DFT results

DFT-r2SCAN run on amorphous InGaZnO4, O atom (bonded to 1 In, 1 Ga and 2 Zn; 3.41 Å from the defect) at an O vacancy holding one H (charge +1; as H on metal; the missing O was bonded to 1 In, 1 Ga and 1 Zn; nearest metals Ga at 1.7 Å, Zn at 2.1 Å, In at 2.3 Å, Zn at 2.8 Å and Zn at 3.0 Å) (remark: not checked against measurements; a learned potential made the glass; without the cell's charged background, about 0.2 eV higher per unit of positive charge; with the core hole its sign may differ) finished: initial-state O 1s binding energy relative to the average for oxygen in the defect-free film = -0.07 eV, initial-state contribution to the O 1s binding energy shift, referenced to the same atom with no defect present = 0.15 eV